Simulation summary

With r2SCAN, we obtain for Ni2AgCr (F222, #22) a density of states within about 0.4 eV of the Fermi level of 0.907 states/eV per atom and a largest spin moment on one atom of 3.377 μB.

With PBEsol, we obtain for InCuS (R-3m) (remark: doubtful: the average over energy may be far from the value at the Fermi level itself, and can even change the other way) a density of states within about 0.4 eV of the Fermi level of 0.262 states/eV per atom.

Calculations on AuCuV10 (C2/m, #12) (+4.5% shear deformation between [010] and [100]) with r2SCAN+SOC yield a density of states within about 0.4 eV of the Fermi level of 1.018 states/eV per atom.

Calculations on CdSn2S3 (I4/mmm, #139) (I4/mmm site ordering) with PBEsol yield a density of states within about 0.4 eV of the Fermi level of 0.101 states/eV per atom.

With HSE06, we obtain for PtCoIr2 (P4mm, #99) (moments aligned in the same direction) a density of states within about 0.4 eV of the Fermi level of 0.569 states/eV per atom, a spin polarisation near the Fermi level of -14.02 % and a largest spin moment on one atom of 2.291 μB.

With rev-vdW-DF2, we obtain for ordered NbTe1.75Se0.25 (Cm, #8) a density of states within about 0.4 eV of the Fermi level of 0.800 states/eV per atom.

With r2SCAN+D4, we obtain for C20H20F6O4PS12 (P-1, #2) (ε_[010] = +1.5%, uniaxial) a density of states within about 0.4 eV of the Fermi level of 0.068 states/eV per atom.

Calculations on Bi6Se5 (C2/m, #12) with HSE06 yield a density of states within about 0.4 eV of the Fermi level of 0.368 states/eV per atom.

Calculations on Cr6Ti2C4AsP3 (Cm, #8) with HSE12s yield a density of states within about 0.4 eV of the Fermi level of 0.261 states/eV per atom, a spin polarisation near the Fermi level of 10.82 % and a largest spin moment on one atom of 2.848 μB.

Calculations on Bi2RuO6 (C2/m, #12) with r2SCAN yield a density of states within about 0.4 eV of the Fermi level of 0.294 states/eV per atom.

Calculations on Al2Co8MoW (P3m1, #156) with r2SCAN yield a density of states within about 0.4 eV of the Fermi level of 0.941 states/eV per atom, a spin polarisation near the Fermi level of -41.14 % and a largest spin moment on one atom of 1.853 μB.

Calculations on V3Se4 (P-1) (+0.75% uniaxial strain along [100]) with PBEsol yield a density of states within about 0.4 eV of the Fermi level of 0.628 states/eV per atom, a largest spin moment on one atom of 1.579 μB, an energy relative to the unstrained cell of 0.422 meV/atom and a uniaxial stress, positive in tension of 1.077 GPa.